Calculated properties

## CsPb2S2F (Imm2, orthorhombic)
DFT (r2SCAN) results
E_form: -1.35 eV atom⁻¹

## Ca-Pb compound CaPb3 (Pm-3m, cubic)
DFT (r2SCAN) results
E_form: -0.41 eV atom⁻¹

## cesium lithium aluminum bromide Cs2LiAlBr6 (Fm-3m, cubic)
DFT (r2SCAN) results
E_form: -1.69 eV atom⁻¹

## Na-Tm-Tl-Pb compound NaTmTl4Pb2 (I4/mmm, tetragonal)
DFT (r2SCAN) results
E_form: -0.18 eV atom⁻¹

## As8O11 (P1, triclinic)
hybrid DFT (HSE06) results
E_form: -1.11 eV atom⁻¹

## CuInGeSe4 (I-4)
r2SCAN+rVV10 results
E_form: -0.45 eV atom⁻¹

## Bi2InSe4I (R3m, rhombohedral)
r2SCAN+rVV10 results
E_form: -0.52 eV atom⁻¹

## Pb2CuIn3S7 (P1), no spin
DFT (r2SCAN) results
E_form: -0.64 eV atom⁻¹

## Y-Th-Zn compound Y3ThZn4 (Im-3m, cubic)
DFT (r2SCAN) results
E_form: -0.32 eV atom⁻¹

## RaAc3 (Pm-3m)
DFT-PBEsol results
E_form: 0.11 eV atom⁻¹

## palladium indium sulfide Pd5InS (P4/mmm, tetragonal)
DFT (r2SCAN) results
E_form: -0.42 eV atom⁻¹

## NH4Hg2I3 (P-42m, tetragonal)
HSE06+D3 results
E_form: -0.35 eV atom⁻¹